Calculated properties

crystal; case; functional; remark; result
a-SiO₂ with a Si-CH₃ coverage of 4.1 nm⁻²; reaction MoCl5 → MoCl4* + Cl* (opening one of the surface's Si-O bonds), cell footprint 1.45 nm², gas pressure set to 10 Pa; transition-state theory on HSE06-D3(BJ)//r2SCAN+rVV10; "r2SCAN+rVV10 missed its lab check on sticking probabilities; may include the release of crowding strain; one patch of a glass that a learned potential made; the slab may have a lower form; with estimated vibrations"; log10 k_fwd (k_fwd in s⁻¹, adsorbed reactant) at 250 °C -6.0
amorphous Si₃N₄ with 4.3 NH₂ and 4.3 NH per 100 Å² of surface; "reaction N-H* + MoO2Cl2 → N-MoO2Cl* + HCl at a full inhibitor layer of benzotriazole (bound by benzotriazole + NH2* → C6H4N3* + NH3; 3.4 per nm²), cell footprint 1.16 nm², gas pressure set to 10 Pa"; transition-state theory on ωB97M-V//r2SCAN+rVV10; "not checked against measurements; a higher saddle may lie on the way; an unconfirmed saddle; its edge-sharing tetrahedra may be unusually reactive; one patch of a glass that a learned potential made; the slab has a lower form; with estimated vibrations"; log10 k_fwd (k_fwd in s⁻¹, adsorbed reactant) at 400 °C -1.5
OH-terminated amorphous Al₂O₃ (7.2 OH nm⁻²); "reaction O-H* + MoCl5 → O-MoCl4* + HCl at a full inhibitor layer of hexanethiol (bound by HexSH + OH* → C6H13S* + H2O; 4.5 per nm²), less one molecule per cell,, cell footprint 1.11 nm², gas pressure set to 10 Pa"; transition-state theory on rev-vdW-DF2//r2SCAN+rVV10; "not checked against measurements; one patch of a glass that a learned potential made; the slab has a lower form; with estimated vibrations"; log10 k_fwd (k_fwd in s⁻¹, adsorbed reactant) at 400 °C -0.5
OH-terminated amorphous HfO₂ (6.7 OH nm⁻²); "reaction O-H* + HfCp2Cl2 → O-Hf(C5H5)2Cl* + HCl (HfCp2Cl2 = dichlorobis(cyclopentadienyl)hafnium) at a full inhibitor layer of butanethiol (bound by BuSH + OH* → C4H9S* + H2O; 3.3 per nm²), less one molecule per cell,, cell footprint 1.19 nm², gas pressure set to 10 Pa"; transition-state theory on rev-vdW-DF2//r2SCAN+rVV10; "not checked against measurements; from a constrained structure, not a true saddle; one patch of a glass that a learned potential made; with estimated vibrations"; "log10 k_fwd (k_fwd in s⁻¹, adsorbed reactant) at 250 °C 12.4; log10 of the reaction probability per impingement at T = 250 °C -1.5"